Calculated properties

With r2SCAN, we obtain for AgVAsO₆ (space group No. 15) (at 600 K) a κ_L along a in a single 100 nm grain of 3.4 W/mK, a b-axis lattice thermal conductivity of a single 100 nm grain of 2.9 W/mK and a lattice thermal conductivity κ_L of an individual 100 nm crystallite along the c axis of 1.7 W/mK.
Calculations on Na4BaCl6 (space group Cmcm) (at 300 K) with r2SCAN+rVV10 yield a κ_L along a in a single 100 nm grain of 1.5 W/mK, a b-axis lattice thermal conductivity of a single 100 nm grain of 0.85 W/mK and a lattice thermal conductivity κ_L of an individual 100 nm crystallite along the c axis of 0.90 W/mK.
With r2SCAN, we obtain for SrVSeO₆ (space group No. 163) (at 600 K) a κ_L along a in a single 100 nm grain of 2.6 W/mK, a b-axis lattice thermal conductivity of a single 100 nm grain of 2.6 W/mK and a lattice thermal conductivity κ_L of an individual 100 nm crystallite along the c axis of 1.4 W/mK.
With r2SCAN, we obtain for GeSi (space group No. 12) (at 600 K) a κ_L along a in a single 100 nm grain of 5.0 W/mK, a b-axis lattice thermal conductivity of a single 100 nm grain of 11 W/mK and a lattice thermal conductivity κ_L of an individual 100 nm crystallite along the c axis of 6.0 W/mK.
With r2SCAN, we obtain for Sr₄N₂S (space group No. 63) (at 300 K) a κ_L along a in a single 100 nm grain of 2.4 W/mK, a b-axis lattice thermal conductivity of a single 100 nm grain of 1.3 W/mK and a lattice thermal conductivity κ_L of an individual 100 nm crystallite along the c axis of 1.6 W/mK.
Calculations on La₂Fe₂O₃S₂ (space group No. 139) (at 300 K) with r2SCAN yield a κ_L along a in a single 100 nm grain of 4.0 W/mK, a b-axis lattice thermal conductivity of a single 100 nm grain of 4.0 W/mK and a lattice thermal conductivity κ_L of an individual 100 nm crystallite along the c axis of 0.94 W/mK.
Calculations on BeZnSi₂P₄ (space group No. 82) (at 600 K) with r2SCAN yield a κ_L along a in a single 100 nm grain of 7.5 W/mK, a b-axis lattice thermal conductivity of a single 100 nm grain of 7.5 W/mK and a lattice thermal conductivity κ_L of an individual 100 nm crystallite along the c axis of 6.2 W/mK.
With r2SCAN+rVV10, we obtain for GeSiAsP (space group No. 156) (at 300 K) a κ_L along a in a single 100 nm grain of 23 W/mK, a b-axis lattice thermal conductivity of a single 100 nm grain of 23 W/mK and a lattice thermal conductivity κ_L of an individual 100 nm crystallite along the c axis of 1.1 W/mK.
Calculations on ZnMn₂O₆ (space group No. 162) (at 300 K) with r2SCAN+U (remark: metallic, and in good metals electrons carry most of the heat; the lattice part leaves out scattering by electrons, so may be too high) yield a κ_L along a in a single 100 nm grain of 5.9 W/mK, a b-axis lattice thermal conductivity of a single 100 nm grain of 5.9 W/mK and a lattice thermal conductivity κ_L of an individual 100 nm crystallite along the c axis of 2.9 W/mK.
Calculations on cristobalite-type BPO₄ (space group No. 82) (at 300 K) with r2SCAN yield a κ_L along a in a single 100 nm grain of 32 W/mK, a b-axis lattice thermal conductivity of a single 100 nm grain of 32 W/mK and a lattice thermal conductivity κ_L of an individual 100 nm crystallite along the c axis of 26 W/mK.
With r2SCAN, we obtain for ZnWN₂ (space group No. 194) (at 600 K) a κ_L along a in a single 100 nm grain of 8.0 W/mK, a b-axis lattice thermal conductivity of a single 100 nm grain of 8.0 W/mK and a lattice thermal conductivity κ_L of an individual 100 nm crystallite along the c axis of 2.9 W/mK.
Calculations on CuGa₂AsSe₂ (space group No. 119) (at 600 K) with r2SCAN yield a κ_L along a in a single 100 nm grain of 2.9 W/mK, a b-axis lattice thermal conductivity of a single 100 nm grain of 2.9 W/mK and a lattice thermal conductivity κ_L of an individual 100 nm crystallite along the c axis of 1.6 W/mK.
With r2SCAN, we obtain for Ba3MgPtO6 (space group R-3c) (at 600 K) a κ_L along a in a single 100 nm grain of 1.8 W/mK, a b-axis lattice thermal conductivity of a single 100 nm grain of 1.8 W/mK and a lattice thermal conductivity κ_L of an individual 100 nm crystallite along the c axis of 2.9 W/mK.
Calculations on SrBi2O6 (space group P63/mcm) (at 600 K) with r2SCAN yield a κ_L along a in a single 100 nm grain of 2.5 W/mK, a b-axis lattice thermal conductivity of a single 100 nm grain of 2.5 W/mK and a lattice thermal conductivity κ_L of an individual 100 nm crystallite along the c axis of 1.4 W/mK.
Calculations on MgMnGa₂O₆ (space group No. 146) (at 300 K) with r2SCAN+U yield a κ_L along a in a single 100 nm grain of 6.7 W/mK, a b-axis lattice thermal conductivity of a single 100 nm grain of 6.7 W/mK and a lattice thermal conductivity κ_L of an individual 100 nm crystallite along the c axis of 6.4 W/mK.
Calculations on Mg30CdZnO32 (space group P4/mmm) (at 300 K) with r2SCAN yield a κ_L along a in a single 100 nm grain of 9.2 W/mK, a b-axis lattice thermal conductivity of a single 100 nm grain of 9.2 W/mK and a lattice thermal conductivity κ_L of an individual 100 nm crystallite along the c axis of 11 W/mK.